DFT results

Crystal; Space group; Case; lab value; Theory; Remark; Result
CuAlTe2; Pm; -; CuAlTe2 (I-42d): band gap 2.06 eV (approximate); DD-PBE0; -; calculated energy gap 1.52 eV
tetragonal TaNi; P4/nmm; -; -; DFT-PBEsol; -; Debye temperature (elastic) 343.1 K
Hf2Mo3Pt; R-3m; -; -; HSEsol; -; softest optical mode frequency at q = 0 (negative if unstable) 86.16 cm-1
Nb3W5; I-4m2; -; -; PET-OMAD-S (machine-learned potential); -; mean atomic volume 16.3 A^3/atom
tetragonal ZnGa2SiAs4; I-42m; +2% biaxial strain in (100), no Poisson relaxation; -; DFT-HSE06; -; calculated energy gap 1.28 eV
cubic Ti5Mo3; Im-3m; -; -; EAM (force field); -; "vL (polycrystal) 6.138 km s⁻¹; polycrystalline shear wave velocity 3.257 km s⁻¹; Debye temperature (elastic) 423.9 K"
cubic RuPdZn2; Fm-3m; -; -; HISS; -; calculated energy gap 0.00 eV
trigonal Y3GeTe2; P-3m1; -; -; DFT-PBEsol; -; "softest optical mode frequency at q = 0 (negative if unstable) 79.59 cm-1; phonon-limited basal-plane resistivity at 300 K 28.98 μΩ-cm; phonon-limited resistivity along the c axis at 300 K 26.12 μΩ-cm; electron-phonon mass enhancement parameter λ 0.292; electron mean free path at 300 K 8.335 nm"
BaCaZn2Ge2; Imm2; -; -; DFT (LDA); -; formation energy -0.51 eV per atom
trigonal As5P3; P3m1; -; -; vdW-DF-cx; doubtful: it relaxed to a cell whose proportions differ from the given one's by over 8%; calculated energy gap 0.00 eV
rhombohedral Al5P2Sb3; R3m; -; -; DFT-r2SCAN; without LO-TO splitting; highest phonon wavenumber at q = 0 (without LO–TO splitting) 440 cm-1
tetragonal YTa2Si2C; P4/mmm; -; -; HISS; -; D(E) averaged from about 0.2 eV below to about 0.2 eV above EF 0.360 states/eV per atom